{"formula": "GaIn2Mg7", "sg": "P3m1, No. 156", "xc": "r2SCAN meta-GGA", "density of states within about 0.4 eV of the Fermi energy [states/eV per atom]": 0.308}
{"formula": "Ag2Cu", "sg": "C2/m", "case": "In substituting for Ag (site 3 of 3), 1 in 24", "xc": "HSE06 hybrid DFT", "density of states within about 0.4 eV of the Fermi energy [states/eV per atom]": 0.230}